According to r²SCAN+rVV10, Sr(ClO2)2 (C2/m) has a density of 3.53 g/cm³, an energy above competing phases of 313 meV/atom and a cohesive energy of 3.26 eV/atom. As measured, Sr(ClO2)2 (phase not stated) has a density of 3.23 g/cm³ (298 K). According to r2SCAN, Ba2IrB (Cmce) has a net magnetic moment of 0.00 μB/atom. According to r²SCAN+rVV10, RbSnBr3 (Imma) has a volume of 36.8 Å³/atom. According to r²SCAN+rVV10, Cs3LiAg2Te3 (Pmmn, No. 59) has a net magnetic moment of 0.00 μB/atom. At the r²SCAN, from the optical spectrum level, CuSeS (P2_13, No. 198) shows a plasma energy of the free electrons of 3.96 eV. According to r2SCAN, Na2SrPt3H9 (P-3m1, No. 164) has a volume of 10.0 Å³/atom. According to HSE06, NdOBr (P4/nmm) (remark: 4f levels left out) has a calculated band gap of 5.68 eV. According to r²SCAN+rVV10, Sr4IrPt3 (P-3m1, No. 164) has a volume of 27.1 Å³/atom. At the r²SCAN+D4 level, bismuth sulfoiodide (P4/mmm, No. 123) shows a holes' least distance to the next band, among the states near their edge of 0.08 eV, a hole mass in the lightest direction of 0.66 mₑ, a hole mass in the heaviest direction of 0.95 mₑ, a holes' distance to the next band at their edge of 0.08 eV and a greatest mass of either carrier in any direction of 0.95 mₑ. At the r2SCAN level, cubic perovskite CsMgCl3 (Pm-3m) shows a net magnetic moment of 0.00 μB/atom. According to PBEsol, Mg2HgGa (Fm-3m, No. 225) has a calculated band gap of 0.00 eV. According to r²SCAN+rVV10, LuRh2In (Fm-3m, No. 225) has a density of 12.04 g/cm³, an energy above competing phases of 8 meV/atom, a cohesive energy of 5.61 eV/atom and a states at Fermi level of 0.20 per eV per atom.